## rhombohedral Ti3ZrHfN5 [R3m]
GGA-PBEsol results
formation energy: -1.88 eV/atom

## rutile-type RuO2(110) surface, film 9.5 angstroms in thickness
r²SCAN results
work function φ: 5.43 eV
experiment: RuO2 (P42/mnm): work function = 4.95 eV (uniformly oxidised above 600 C)